DFT results

GaN, complex formed by a Fe substitutional on Ga and a B substitutional on Ga, charge -1, spin 2, about C1 symmetry, nucleus: B with 4 N at 1.59 to 1.70 Å, part of the defect, 3.13 Å from the atom with the most spin
functional: r2SCAN on HSE06 geometries
CQ(¹¹B): -0.71 MHz
atomic spin population (Voronoi partitioning): 0.004 electrons

hexagonal BN, complex formed by a Be substitutional on B and an Al substitutional on B, at the measured lattice, charge +1, spin 1, about C1 symmetry, nucleus: B with 3 N at 1.42 to 1.44 Å, 1.42 Å from the atom with the most spin
functional: HSE
CQ(¹¹B): 3.84 MHz
quadrupolar asymmetry parameter ηQ: 0.11
atomic spin population (Voronoi partitioning): 0.000 electrons
Ns↑ − Ns↓ in the atom's PAW sphere: -0.005 electrons
site-projected net spin of p character (PAW sphere): -0.011 electrons